* a shorted capacitor of tetragonal (P4mm) PbZr0.5Ti0.5O3 (001) between Rh-ended RhAl(001) electrodes, 16 cation planes thick, ending in (Zr,Ti)O2 below and PbO above, ordered alloy, CsCl-type RhAl strained to fit the film, abrupt single-domain model, polarized toward the top interface, at the interface that the polarization points away from: r²SCAN+rVV10 (remark: not checked against measurements; the electrode is strained by up to 5.2%) interface distance d from the film's terminal cations to the electrode's first atomic layer 2.40 Å, buckling of the interfacial electrode plane 0.02 Å, Bader charge per unit area of the electrode half nearer the interface 2.54 e/nm², average Bader charge of the film's outermost O atoms -1.18 e, z(outermost O) − z(outermost cations) in the film (z pointing outward) 0.36 Å
* HF attack on a Ga(OH)F(H2O)-NHGa(OH)2(H2O) cluster representing GaN with Ga–N bond rupture in aqueous medium, 3 additional explicit water molecules, 1 M etchant, pathway in which the metal first binds the incoming group: PBE0-D3(BJ)/SMD//B3LYP-D4 (remark: this method missed its lab check; includes the metal's uptake of water; the metal may hold too few waters; forms with a further bridge, which can be much lower, were left out) relative Gibbs energy of the pre-reactive complex (25 °C, separated reactants as zero) -16.3 kJ mol⁻¹, first transition-state free energy referenced to the reactants at infinite separation (gallium–fluorine bond formation, 25 °C) 8.3 kJ mol⁻¹, G(intermediate) − G(separated reactants) at 25 °C (bond intact, new non-aqua ligand on the metal) -17.2 kJ mol⁻¹, Gibbs energy at 25 °C of the second transition state, where the gallium–nitrogen bond breaks, referenced to infinitely separated reactants 44.5 kJ mol⁻¹, relative Gibbs energy of the post-reaction complex (25 °C, separated reactants as zero) -38.7 kJ mol⁻¹